Simulation summary

Compound & Space group & Case & Theory & Remark & Result \\
\hline
ScAuZnIn & F-43m & (110) surface, 4.7 Å film & HSE06 & doubtful & density of states within about 0.2 eV of the Fermi level 0.441 states/eV per atom \\
BaPtAl2 & Cmcm & - & HSE12s & - & density of states within about 0.2 eV of the Fermi level 0.467 states/eV per atom \\
KSr2RuO5 & Immm & (010) surface, 9.1 Å film & HSE06 & not the ground state; doubtful: the smearing may have much effect on the result & density of states within about 0.2 eV of the Fermi level 0.110 states/eV per atom; spin polarisation near the Fermi level 38.29 % \\
Ga4Ir2Sc & R-3m & (0001) surface, film 6.9 angstroms in thickness & LDA & - & density of states within about 0.2 eV of the Fermi level 0.613 states/eV per atom \\
NbLa6O12 & R-3 & (10-11) surface, film 13.2 angstroms in thickness & HSE06 & - & density of states within about 0.2 eV of the Fermi level 0.297 states/eV per atom \\
ZnAu5Sr & - & (100)-oriented slab, around 11 Å in thickness & HSE06 & doubtful & density of states within about 0.2 eV of the Fermi level 0.267 states/eV per atom \\
InLaMgSr & F-43m & (110) surface, film 8.4 angstroms in thickness & HSE03 & - & density of states within about 0.2 eV of the Fermi level 0.725 states/eV per atom \\
SnTi6Sb2 & - & (10-10)-oriented slab, slab thickness of about 12 Å, indexed in the ordered cell, Ti atoms nearest the surface replaced with Ta & HSE06 & - & density of states within about 0.2 eV of the Fermi level 0.482 states/eV per atom \\
FeWV2 & Fm-3m & (110) surface, film 4.2 angstroms in thickness & r²SCAN+rVV10 & - & density of states within about 0.2 eV of the Fermi level 1.187 states/eV per atom \\
silver & Fm-3m & - & r2SCAN & - & density of states within about 0.2 eV of the Fermi level 0.258 states/eV per atom; mean Fermi velocity 14.69 10⁵ m/s \\
TaWMo2 & Immm & (010) surface, 6.7 Å film & rMS-RPBEl & - & density of states within about 0.2 eV of the Fermi level 1.020 states/eV per atom \\
MoTa3Si2 & Fmm2 & (110) surface, film 8.7 angstroms in thickness & PBEsol & - & density of states within about 0.2 eV of the Fermi level 0.725 states/eV per atom \\
TiZn6 & R-3m & - & LDA & - & density of states within about 0.2 eV of the Fermi level 0.462 states/eV per atom \\
InTiHfN & P-3m1 & (10-10) surface, film 8.2 angstroms in thickness & r²SCAN+SOC & - & density of states within about 0.2 eV of the Fermi level 0.760 states/eV per atom \\
Hf2PbC & P63/mmc & (11-20) surface, 6.7 Å film & HSE06 & doubtful: the k-mesh, or the interpolation on it, may be too coarse & density of states within about 0.2 eV of the Fermi level 0.362 states/eV per atom \\
Co2Zr3Mg & P4/mmm & (110) surface, film 4.3 angstroms in thickness & PBEsol & - & density of states within about 0.2 eV of the Fermi level 0.908 states/eV per atom; largest spin moment on one atom 0.000 μB \\